## aluminum nitride, W at the Al position, charge +2, 1 unpaired electron
PBEsol results
remark: from a small supercell, whose images affect the defect strongly
nearest-neighbor W–N distance (2 N atoms): 1.91 angstrom
interatomic distance r(W–N) to the 3rd closest N atom: 1.95 angstrom
W–N distance (4th nearest N atom): 1.97 angstrom